Calculated properties

1. GeSe₂ [P3̄m1, no. 164]: LDA (remark: doubtful: it includes the strain energy of another functional's geometry) energy relative to the P41212 phase 3.56 meV per atom
2. alpha-quartz SiO₂ [P3₂21, no. 154]: CHGNet 0.3.0 (machine-learned potential) energy relative to the P41212 phase 13.34 meV per atom